cubic molybdenum (Im-3m), cleavage fracture along a (100) sheet of H_i defects, 2.52 H atoms/nm² (1 per 4 primitive surface cells), charge-neutral supercell, cleaved between atomic layers 1.58 Å apart by r²SCAN+rVV10 on r²SCAN geometries (remark: not checked against measurements; r2SCAN probably overstates the clean faces' magnetism) => relaxed work of separation (both faces together) 6.91 J/m²
cubic scandium(III) nitride (Fm-3m), decohesion between adjacent (211) planes, stepped fracture surface, lateral cell size 6.36 Å by 7.79 Å by PBEsol on rescaled r²SCAN geometries (remark: not checked against measurements; may depend on the slab's thickness) => relaxed work of separation (both faces together, for the lowest structure found in r2SCAN) 5.59 J/m²
cubic iridium (Fm-3m), decohesion at a (111) layer of iron atoms substituting for iridium, 3.91 Fe atoms/nm² (1 per 4 primitive surface cells), charge-neutral supercell, cleaved between atomic layers 2.22 Å apart by r²SCAN+rVV10 on r²SCAN geometries (remark: not checked against measurements) => relaxed work of separation (both faces together) 5.94 J/m²